Computed values

compound	space group	functional	result
In₁₁La₅Ni₆	Cmmm	r2SCAN	density 7.94 g/cm3; E_hull (compound itself excluded from the hull) -8 meV atom⁻¹; cohesion energy 3.88 eV per atom; DOS(EF) 0.33 per eV per atom
Sr2HfO4	P42/ncm	HSE06	theoretical energy band gap 5.4 eV